1. Ni3GaO7 (P-1, no. 2), gap: own, wavelength: 365, period: 100, width: 30, height: 150: r²SCAN, with independent particles n (film, λ = 365 nm) 2.41, extinction coefficient κ of the film at a wavelength of 365 nm 1.78
2. TiGeO4 (I-4m2, no. 119), (100)-oriented surface: r2SCAN ionization potential (IP) 7.55 eV
3. NaSc2AsS2 (R-3m, no. 166), start: r²SCAN, carriers: electrons: G₀W₀@r²SCAN, with spin-orbit coupling where it matters, at 300 K n-type DOS effective mass md* at the G₀W₀ level 1.86 m_0
4. Ga2Ge2Se (I41/amd): r2SCAN net magnetic moment μ 0.00 Bohr magnetons per atom
5. NiBe2Al4 (Cmcm, no. 63): PBEsol net magnetic moment μ 0.00 Bohr magnetons per atom
6. Ti5Si2C3 MAX phase: PBEsol ΔEf -0.90 eV atom⁻¹
7. Ag2HgGeTe3S (Cm, no. 8), (20-1)-oriented surface: r²SCAN+rVV10 E_surf 0.41 J m⁻²
8. stannite Cu2ZnSiTe4 (I-42m), temperature: 300: Boltzmann equation in r²SCAN average κL at room temperature (BTE, r2SCAN) 8.60 W m-1 K-1, r2SCAN BTE phonon thermal conductivity κph in the direction of poorest heat conduction at room temperature 7.35 W m-1 K-1, ratio of maximum to minimum directional lattice thermal conductivity at room temperature from the Boltzmann transport equation with the r2SCAN functional 1.25, mean relative phonon linewidth at room temperature (BTE, r2SCAN) 1.01 %, proportion of κL due to wave-like phonon tunnelling at room temperature (Boltzmann equation, r2SCAN) 1.03 %
9. YTaOsPtSb2 (Pmn21, no. 31): r2SCAN computed band-gap energy 1.11 eV
10. Li2CuSb (F-43m, no. 216): r²SCAN+rVV10 cell volume per atom 15.4 A^3/atom
11. HgZn3Se4 (Pmn21, no. 31): r²SCAN+rVV10 LTC in the direction of easiest heat flow at room temperature from the phonon Boltzmann equation at the r2SCAN level 2.83 W m-1 K-1
12. Ba4Pt11In (R3m, no. 160): r2SCAN D_calc 11.70 g/cm³, E_hull (compound itself excluded from the hull) 53 meV per atom, E_coh 5.26 eV atom⁻¹, total DOS at the Fermi energy 0.52 per eV per atom
13. RbTlIn2Se4 (P4/nbm), temperature: 600, bands: hse06, carriers: electrons, doping: 19: phonons at Γ and the response to a field (r²SCAN+rVV10) zero-frequency dielectric constant ε(0) given to AMSET 19.0, effective polar optical phonon energy ħω_po 10 meV
14. YZr5N4 (C2/m, no. 12): r2SCAN electrical resistivity of a square nanowire 8 nm wide at room temperature (r2SCAN, with any SOC correction) 39.0 μΩ-cm, r2SCAN Drude scattering time τ of electrons at room temperature, including any SOC correction 9.5 fs, phonon-limited resistivity at 77 K from the Ziman formula (r2SCAN, including any spin-orbit correction) 5.27 μΩ-cm, bare plasma frequency from the r2SCAN functional, after any correction for spin-orbit effects 3.14 eV, temperature coefficient of the phonon-limited resistivity at room temperature (r2SCAN, with any spin-orbit correction) 0.420 % per K, r2SCAN electrical resistivity anisotropy ratio (max/min, including any SOC correction) 3.68
15. NaBiTeSe (R3m): r2SCAN computed Eg^dir 1.72 eV
16. (NF3)(CF4) (Cm, no. 8): the Bethe-Salpeter equation for an X-ray absorption spectrum (on r²SCAN's bands) X-ray absorption cross section at the first maximum of the nitrogen K edge from the Bethe–Salpeter equation 25.1 Mb